First-principles data

With rev-vdW-DF2//r²SCAN+rVV10, we obtain for the reaction O-SiH2(NEt2)* + O → O-SiH(NEt2)* + OH (hydrogen abstraction by a radical; following O-H* + SiH2(NEt2)2 → O-SiH2(NEt2)* + HNEt2; the grafted Si is bonded to one O of the surface) on α-cristobalite SiO2(101) with 4.9 single Si-OH groups per nm² (1.63 nm² cell) (remark: not checked against measurements; a lower path may exist; a spin crossing wasn't calculated; the path was followed in a higher electronic state; the saddle may be that of another motion) an activation energy from the adsorbed state of 0.00 eV, an energy of the transition state above the separated reactants of -0.19 eV, an activation energy of the reverse reaction starting from the adsorbed products of 6.45 eV and an overall barrier height, largest energy difference between any state and a later, higher one, counting desorption of 6.01 eV.